AlH2Cl(ads) → AlH2(ads) + Cl(ads) on the Mo(110) surface | rev-vdW-DF2 (remark: this method puts whole depositions too far uphill) | reaction energy (each species adsorbed separately) -0.22 eV
SiFI3* → SiFI2* + I* on the Si-terminated NiSi2(111) surface | optB88-vdW//rev-vdW-DF2 (remark: not checked against measurements) | reaction energy (each species adsorbed separately) -1.15 eV
Si(001)-(2×1), otherwise clean, 1 subsurface Ge atom under the site, reaction GeH3* → GeH2* + H* (decomposition of an adsorbed fragment; the group's H moves to a surface Si atom that is two bonds from its site, and its Ge atom bonds to a surface Si atom that is three or more bonds from its site) at the two atoms of one dimer (Si-GeH3 and Si-H), lateral cell area of 2.36 nm² | r2SCAN+rVV10 (remark: not checked against measurements) | reaction energy (to the product, at the best site found) -1.09 eV
clean TiN (100) facet, reaction WCl5 → WCl4* + Cl* at a full inhibitor layer of aniline (bound by aniline → C6H6N* + ½ H2; 4.5 per nm²), less one molecule per cell,, slab cell with a surface area of 1.78 nm² | optB88-vdW//r2SCAN+rVV10 (remark: not checked against measurements) | reaction energy (from the separated reactants to the adsorbed products) -3.90 eV